DFT results

According to r²SCAN, La2IrPdGe4 in Amm2 (remark: metallic, and in good metals electrons carry most of the heat) has a K/μ of 2.47, a speed of sound (longitudinal) of 4.34 km s⁻¹, a speed of sound (transverse waves) of 2.22 km s⁻¹, a mean sound velocity vm of 2.49 km s⁻¹, a characteristic Debye temperature Θ of 269 K and a κph,min of 0.64 W/m·K.
According to r²SCAN, SrCuNb2O6F in I-4m2 has a K/μ of 2.23, a speed of sound (longitudinal) of 5.60 km s⁻¹, a speed of sound (transverse waves) of 2.97 km s⁻¹, a mean sound velocity vm of 3.32 km s⁻¹, a characteristic Debye temperature Θ of 417 K and a κph,min of 1.1 W/m·K.
According to r²SCAN, AgZn4Al in C2/c (remark: metallic, and in good metals electrons carry most of the heat) has a K/μ of 2.16, a speed of sound (longitudinal) of 3.98 km s⁻¹, a speed of sound (transverse waves) of 2.13 km s⁻¹, a mean sound velocity vm of 2.38 km s⁻¹, a characteristic Debye temperature Θ of 284 K and a κph,min of 0.74 W/m·K.
According to r2SCAN+rVV10, Ni2RhTe6 in P-31m (remark: metallic, and in good metals electrons carry most of the heat) has a K/μ of 2.10, a speed of sound (longitudinal) of 3.33 km s⁻¹, a speed of sound (transverse waves) of 1.80 km s⁻¹, a mean sound velocity vm of 2.01 km s⁻¹, a characteristic Debye temperature Θ of 209 K and a κph,min of 0.47 W/m·K.
According to r²SCAN, SrZnAs2 in I4/mmm (remark: metallic, and in good metals electrons carry most of the heat) has a K/μ of 1.48, a speed of sound (longitudinal) of 4.36 km s⁻¹, a speed of sound (transverse waves) of 2.60 km s⁻¹, a mean sound velocity vm of 2.88 km s⁻¹, a characteristic Debye temperature Θ of 302 K and a κph,min of 0.66 W/m·K.
At the r²SCAN level, La2MnIr2 in Immm (remark: metallic, and in good metals electrons carry most of the heat) shows a K/μ of 4.23, a speed of sound (longitudinal) of 3.47 km s⁻¹, a speed of sound (transverse waves) of 1.47 km s⁻¹, a mean sound velocity vm of 1.66 km s⁻¹, a characteristic Debye temperature Θ of 176 K and a κph,min of 0.45 W/m·K.
At the r²SCAN level, SrCaTi2O6 in Pmc21 shows a K/μ of 1.72, a speed of sound (longitudinal) of 7.82 km s⁻¹, a speed of sound (transverse waves) of 4.48 km s⁻¹, a mean sound velocity vm of 4.97 km s⁻¹, a characteristic Debye temperature Θ of 654 K and a κph,min of 1.8 W/m·K.
At the r²SCAN level, Ca2ZnN2 in C2/m shows a K/μ of 2.03, a speed of sound (longitudinal) of 5.64 km s⁻¹, a speed of sound (transverse waves) of 3.08 km s⁻¹, a mean sound velocity vm of 3.43 km s⁻¹, a characteristic Debye temperature Θ of 403 K and a κph,min of 1.0 W/m·K.
At the r²SCAN level, MgFeB4 in Pbam (remark: metallic, and in good metals electrons carry most of the heat) shows a K/μ of 1.22, a speed of sound (longitudinal) of 10.4 km s⁻¹, a speed of sound (transverse waves) of 6.49 km s⁻¹, a mean sound velocity vm of 7.14 km s⁻¹, a characteristic Debye temperature Θ of 1043 K and a κph,min of 3.1 W/m·K.
At the r²SCAN level, Tm3Cu4Ge4 in Immm (remark: metallic, and in good metals electrons carry most of the heat) shows a K/μ of 1.46, a speed of sound (longitudinal) of 4.78 km s⁻¹, a speed of sound (transverse waves) of 2.86 km s⁻¹, a mean sound velocity vm of 3.16 km s⁻¹, a characteristic Debye temperature Θ of 367 K and a κph,min of 0.89 W/m·K.
According to r²SCAN, Ta6Cr5Mn in Immm (remark: metallic, and in good metals electrons carry most of the heat) has a K/μ of 2.45, a speed of sound (longitudinal) of 4.99 km s⁻¹, a speed of sound (transverse waves) of 2.57 km s⁻¹, a mean sound velocity vm of 2.87 km s⁻¹, a characteristic Debye temperature Θ of 349 K and a κph,min of 0.94 W/m·K.
At the r²SCAN level, TiNb4Ge3 in I4/mcm (remark: metallic, and in good metals electrons carry most of the heat) shows a K/μ of 1.96, a speed of sound (longitudinal) of 6.17 km s⁻¹, a speed of sound (transverse waves) of 3.40 km s⁻¹, a mean sound velocity vm of 3.78 km s⁻¹, a characteristic Debye temperature Θ of 443 K and a κph,min of 1.1 W/m·K.
According to r²SCAN, Sr2Rh2Si in C2/c (remark: metallic, and in good metals electrons carry most of the heat) has a K/μ of 2.53, a speed of sound (longitudinal) of 3.89 km s⁻¹, a speed of sound (transverse waves) of 1.98 km s⁻¹, a mean sound velocity vm of 2.22 km s⁻¹, a characteristic Debye temperature Θ of 234 K and a κph,min of 0.55 W/m·K.
According to r²SCAN, BaZnO2 in Cmcm has a K/μ of 2.07, a speed of sound (longitudinal) of 5.13 km s⁻¹, a speed of sound (transverse waves) of 2.78 km s⁻¹, a mean sound velocity vm of 3.11 km s⁻¹, a characteristic Debye temperature Θ of 371 K and a κph,min of 0.96 W/m·K.
At the r2SCAN+rVV10 level, RbNa2AsS4 in I-42m shows a K/μ of 2.59, a speed of sound (longitudinal) of 3.82 km s⁻¹, a speed of sound (transverse waves) of 1.93 km s⁻¹, a mean sound velocity vm of 2.16 km s⁻¹, a characteristic Debye temperature Θ of 216 K and a κph,min of 0.48 W/m·K.
According to r2SCAN+rVV10, La5SbTe5 in C2/m (remark: metallic, and in good metals electrons carry most of the heat) has a K/μ of 1.88, a speed of sound (longitudinal) of 3.66 km s⁻¹, a speed of sound (transverse waves) of 2.04 km s⁻¹, a mean sound velocity vm of 2.27 km s⁻¹, a characteristic Debye temperature Θ of 203 K and a κph,min of 0.39 W/m·K.
According to r2SCAN+rVV10, BaSrNiGa in R3m (remark: metallic, and in good metals electrons carry most of the heat) has a K/μ of 6.08, a speed of sound (longitudinal) of 2.32 km s⁻¹, a speed of sound (transverse waves) of 0.85 km s⁻¹, a mean sound velocity vm of 0.97 km s⁻¹, a characteristic Debye temperature Θ of 89 K and a κph,min of 0.22 W/m·K.
According to r²SCAN, Er3Ag3Ga8 in Immm (remark: metallic, and in good metals electrons carry most of the heat) has a K/μ of 1.82, a speed of sound (longitudinal) of 4.22 km s⁻¹, a speed of sound (transverse waves) of 2.38 km s⁻¹, a mean sound velocity vm of 2.65 km s⁻¹, a characteristic Debye temperature Θ of 298 K and a κph,min of 0.72 W/m·K.
According to r²SCAN, Ba2Ag6Ga3 in P-62m (remark: metallic, and in good metals electrons carry most of the heat) has a K/μ of 4.51, a speed of sound (longitudinal) of 3.02 km s⁻¹, a speed of sound (transverse waves) of 1.25 km s⁻¹, a mean sound velocity vm of 1.41 km s⁻¹, a characteristic Debye temperature Θ of 146 K and a κph,min of 0.37 W/m·K.
According to r²SCAN, SrMg4Ag in Pmma (remark: metallic, and in good metals electrons carry most of the heat) has a K/μ of 1.76, a speed of sound (longitudinal) of 4.46 km s⁻¹, a speed of sound (transverse waves) of 2.54 km s⁻¹, a mean sound velocity vm of 2.82 km s⁻¹, a characteristic Debye temperature Θ of 283 K and a κph,min of 0.60 W/m·K.
At the r²SCAN level, ScHfRh in P4/nmm (remark: metallic, and in good metals electrons carry most of the heat) shows a K/μ of 2.42, a speed of sound (longitudinal) of 4.37 km s⁻¹, a speed of sound (transverse waves) of 2.25 km s⁻¹, a mean sound velocity vm of 2.52 km s⁻¹, a characteristic Debye temperature Θ of 282 K and a κph,min of 0.70 W/m·K.
At the r²SCAN level, TaCoZn in Cmcm (remark: metallic, and in good metals electrons carry most of the heat) shows a K/μ of 2.53, a speed of sound (longitudinal) of 5.09 km s⁻¹, a speed of sound (transverse waves) of 2.59 km s⁻¹, a mean sound velocity vm of 2.90 km s⁻¹, a characteristic Debye temperature Θ of 361 K and a κph,min of 1.0 W/m·K.
According to r²SCAN, YMn2GeC in Cmcm (remark: metallic, and in good metals electrons carry most of the heat) has a K/μ of 1.40, a speed of sound (longitudinal) of 5.52 km s⁻¹, a speed of sound (transverse waves) of 3.34 km s⁻¹, a mean sound velocity vm of 3.69 km s⁻¹, a characteristic Debye temperature Θ of 445 K and a κph,min of 1.1 W/m·K.
At the r²SCAN level, Y5As4S in I4/m (remark: metallic, and in good metals electrons carry most of the heat) shows a K/μ of 1.43, a speed of sound (longitudinal) of 5.52 km s⁻¹, a speed of sound (transverse waves) of 3.32 km s⁻¹, a mean sound velocity vm of 3.67 km s⁻¹, a characteristic Debye temperature Θ of 379 K and a κph,min of 0.81 W/m·K.
According to r²SCAN, Y2AuAs in Cmcm (remark: metallic, and in good metals electrons carry most of the heat) has a K/μ of 2.79, a speed of sound (longitudinal) of 4.03 km s⁻¹, a speed of sound (transverse waves) of 1.98 km s⁻¹, a mean sound velocity vm of 2.23 km s⁻¹, a characteristic Debye temperature Θ of 228 K and a κph,min of 0.53 W/m·K.
At the r²SCAN level, Sc2Hf2Ag in I4/mmm (remark: metallic, and in good metals electrons carry most of the heat) shows a K/μ of 1.82, a speed of sound (longitudinal) of 4.12 km s⁻¹, a speed of sound (transverse waves) of 2.32 km s⁻¹, a mean sound velocity vm of 2.58 km s⁻¹, a characteristic Debye temperature Θ of 275 K and a κph,min of 0.62 W/m·K.
According to r2SCAN+rVV10, As2Te2S in P-1 has a K/μ of 2.00, a speed of sound (longitudinal) of 2.51 km s⁻¹, a speed of sound (transverse waves) of 1.37 km s⁻¹, a mean sound velocity vm of 1.53 km s⁻¹, a characteristic Debye temperature Θ of 147 K and a κph,min of 0.31 W/m·K.
According to r2SCAN+rVV10, PdGeO4 in C2/m has a K/μ of 1.52, a speed of sound (longitudinal) of 5.19 km s⁻¹, a speed of sound (transverse waves) of 3.07 km s⁻¹, a mean sound velocity vm of 3.40 km s⁻¹, a characteristic Debye temperature Θ of 455 K and a κph,min of 1.3 W/m·K.
At the r2SCAN+U level, Mn7SbO8(AsO4) in Imma shows a K/μ of 2.81, a speed of sound (longitudinal) of 6.31 km s⁻¹, a speed of sound (transverse waves) of 3.10 km s⁻¹, a mean sound velocity vm of 3.48 km s⁻¹, a characteristic Debye temperature Θ of 450 K and a κph,min of 1.3 W/m·K.
At the r²SCAN level, Zr2FeGe in P21/m (remark: metallic, and in good metals electrons carry most of the heat) shows a K/μ of 2.25, a speed of sound (longitudinal) of 5.33 km s⁻¹, a speed of sound (transverse waves) of 2.81 km s⁻¹, a mean sound velocity vm of 3.15 km s⁻¹, a characteristic Debye temperature Θ of 356 K and a κph,min of 0.88 W/m·K.
According to r2SCAN+rVV10, BaAg2GeTe3Se in P1 has a K/μ of 2.51, a speed of sound (longitudinal) of 2.72 km s⁻¹, a speed of sound (transverse waves) of 1.39 km s⁻¹, a mean sound velocity vm of 1.55 km s⁻¹, a characteristic Debye temperature Θ of 148 K and a κph,min of 0.31 W/m·K.
At the r²SCAN level, Y5Pd4Cu in P4/mmm (remark: metallic, and in good metals electrons carry most of the heat) shows a K/μ of 2.78, a speed of sound (longitudinal) of 4.32 km s⁻¹, a speed of sound (transverse waves) of 2.13 km s⁻¹, a mean sound velocity vm of 2.39 km s⁻¹, a characteristic Debye temperature Θ of 257 K and a κph,min of 0.62 W/m·K.